Compound & Case & Functional & Remark & Result \\
\hline
initially bare NbN(100), after adsorbing 15.5 H per nm² & reaction H(g) → H(surface), 0.78 nm² cell & r2SCAN+rVV10 & not checked against measurements; a rebuilt layer, which a real surface needn't reach & mean reaction energy (from zero up to this coverage) -2.48 eV \\
I/Ru(0001) with 5.3 I atoms nm⁻² adsorbed on the originally clean surface & reaction I(g) → I(surface), 0.76 nm² cell & r2SCAN+rVV10 & this method missed its lab check & mean reaction energy (from zero up to this coverage) -3.84 eV \\
rearranged bare monoclinic ZrO$_2$(001) after adsorption of 0.9 HF/nm² & reaction HF(g) → HF(surface, split or whole), 1.07 nm² cell & HSE06//r2SCAN+rVV10 & not checked against measurements & mean reaction energy (from zero up to this coverage) -2.37 eV \\
clean ZrN(100) surface after uptake of 4.8 H atoms/nm² & reaction 1/2 H2(g) → H(surface), 0.84 nm² cell & r2SCAN+rVV10 & not checked against measurements; a rebuilt layer, which a real surface needn't reach & mean reaction energy (from zero up to this coverage) -0.14 eV; mean reaction energy (from 2.4 per nm² up to this coverage) -0.06 eV \\
non-crystalline Si$_2$N$_2$O with surface densities of 1.7 NH$_2$, 3.4 OH and 3.4 NH per nm², after adsorbing 6.8 HF per nm² & reaction HF(g) → HF(surface, split or whole), 1.18 nm² cell & RPBE//r2SCAN+rVV10 & not checked against measurements; a rebuilt layer, which a real surface needn't reach; its edge-sharing tetrahedra may be unusually reactive; one patch of a glass that a learned potential made; the starting surface has a lower form & mean reaction energy (from zero up to this coverage) -1.32 eV; mean reaction energy (from 5.1 per nm² up to this coverage) -1.26 eV \\
4H-SiC(000$\bar{1}$) with a full H monolayer on the surface C atoms, after 3.1 nm⁻² of the H have been replaced by Cl & reaction H(surface) + 1/2 Cl2(g) → Cl(surface) + 1/2 H2(g), 0.98 nm² cell & HSE06//r2SCAN+rVV10 & r2SCAN+rVV10 missed its lab check on metals; on the hexagonally stacked one of this polytype's two terraces & mean reaction energy (from zero up to this coverage) 0.00 eV \\
GaN(10-10), with one NH2 on each top Ga and one H on each top N, after replacing 2.0 NH2 per nm² by Cl & reaction NH2(surface) + 1/2 Cl2(g) → Cl(surface) + 1/2 N2(g) + H2(g), 0.99 nm² cell & HSE06//r2SCAN+rVV10 & not checked against measurements & mean reaction energy (from zero up to this coverage) -1.02 eV \\
N/Ag(111) with 10.4 N atoms nm⁻² adsorbed on the originally clean surface & reaction 1/2 N2(g) → N(surface), 0.86 nm² cell & rev-vdW-DF2//r2SCAN+rVV10 & r2SCAN+rVV10 missed its lab check; a rebuilt layer, which a real surface needn't reach & mean reaction energy (from zero up to this coverage) 2.54 eV; mean reaction energy (from 7.0 per nm² up to this coverage) 2.65 eV \\
initially bare tetragonal SrTiO3(001), SrO-ended, after adsorbing 14.9 HCl per nm² & reaction HCl(g) → HCl(surface, split or whole), 1.21 nm² cell & HSE06//r2SCAN+rVV10 & not checked against measurements; a lower structure may exist; a rebuilt layer, which a real surface needn't reach & mean reaction energy (from zero up to this coverage) -1.35 eV; mean reaction energy (from 9.9 per nm² up to this coverage) -0.77 eV \\
Si(110):H, one H on each top Si atom, after substituting I for 7.2 H per nm² & reaction H(surface) + 1/2 I2(g) → I(surface) + 1/2 H2(g), 1.25 nm² cell & RPBE//r2SCAN+rVV10 & r2SCAN+rVV10 missed its lab check on metals; a rebuilt layer, which a real surface needn't reach & mean reaction energy (from zero up to this coverage) -0.28 eV \\
clean InP(110) surface after uptake of 10.9 Cl atoms/nm² & reaction 1/2 Cl2(g) → Cl(surface), 1.47 nm² cell & r2SCAN+rVV10 & this method missed its lab check on metals; a rebuilt layer, which a real surface needn't reach & mean reaction energy (from zero up to this coverage) -1.77 eV; mean reaction energy (from 8.2 per nm² up to this coverage) -1.67 eV \\
rearranged fluorinated h-La$_2$O$_3$(0001) (with F) with 0.8 nm⁻² of O each swapped for 2 F & reaction O(surface) + 2 HF(g) → 2 F(surface) + H2O(g), 1.20 nm² cell & HSE06//r2SCAN+rVV10 & not checked against measurements & mean reaction energy (from zero up to this coverage) -1.55 eV \\
initially bare Cu(100), after adsorbing 11.8 S per nm² & reaction S(g) → S(surface), 1.01 nm² cell & r2SCAN+rVV10 & this method missed its lab check; a rebuilt layer, which a real surface needn't reach & mean reaction energy (from zero up to this coverage) -4.26 eV \\
β-Si$_3$N$_4$(10$\bar{1}$0) slab, initially unpassivated, carrying adsorbed hydrogen at an areal density of 1.5 atoms/nm² & reaction 1/2 H2(g) → H(surface), 1.32 nm² cell & rev-vdW-DF2//r2SCAN+rVV10 & not checked against measurements & mean reaction energy (from zero up to this coverage) -1.52 eV \\
initially bare Al(100), after adsorbing 12.6 S per nm² & reaction 1/2 S2(g) → S(surface), 1.27 nm² cell & RPBE//r2SCAN+rVV10 & r2SCAN+rVV10 missed its lab check; a rebuilt layer, which a real surface needn't reach & mean reaction energy (from zero up to this coverage) -2.12 eV; mean reaction energy (from 9.4 per nm² up to this coverage) -2.30 eV \\
HCl/SiO$_2$(0001) (α-quartz, 2.8 molecules nm⁻² adsorbed on the clean siloxane-bridged surface) & reaction HCl(g) → HCl(surface, split or whole), 1.44 nm² cell & r2SCAN+rVV10 & not checked against measurements; a rebuilt layer, which a real surface needn't reach & mean reaction energy (from zero up to this coverage) -0.76 eV; mean reaction energy (from 1.4 per nm² up to this coverage) -0.68 eV \\
initially clean GaAs(110) with 8.9 adsorbed HCl molecules per nm² & reaction HCl(g) → HCl(surface, split or whole), 1.35 nm² cell & RPBE//r2SCAN+rVV10 & r2SCAN+rVV10 missed its lab check on metals; a rebuilt layer, which a real surface needn't reach & mean reaction energy (from zero up to this coverage) -0.45 eV; mean reaction energy (from 6.7 per nm² up to this coverage) -0.22 eV \\
TiSi$_2$(C54)(001), rearranged from the bare surface, at 15.3 adsorbed O per nm² & reaction O(g) → O(surface), 1.57 nm² cell & rev-vdW-DF2//r2SCAN+rVV10 & not checked against measurements; a rebuilt layer, which a real surface needn't reach & mean reaction energy (from zero up to this coverage) -7.20 eV \\
clean TiN(100) surface after uptake of 8.4 I atoms/nm² & reaction 1/2 I2(g) → I(surface), 0.71 nm² cell & rev-vdW-DF2//r2SCAN+rVV10 & not checked against measurements & mean reaction energy (from zero up to this coverage) -1.20 eV; mean reaction energy (from 5.6 per nm² up to this coverage) -0.45 eV \\
CoSi$_2$(111) with Si–Co–Si trilayer termination and 12.8 S atoms nm⁻² adsorbed on the initially clean surface & reaction S(g) → S(surface), 1.10 nm² cell & RPBE//r2SCAN+rVV10 & not checked against measurements; a rebuilt layer, which a real surface needn't reach & mean reaction energy (from zero up to this coverage) -3.62 eV \\
N/Rh(111) with 5.4 N atoms nm⁻² adsorbed on the originally clean surface & reaction NH3(g) → N(surface) + 3/2 H2(g), 0.75 nm² cell & RPBE//r2SCAN+rVV10 & r2SCAN+rVV10 missed its lab check; r2SCAN+rVV10's magnetism here may be an artefact & mean reaction energy (from zero up to this coverage) 0.91 eV \\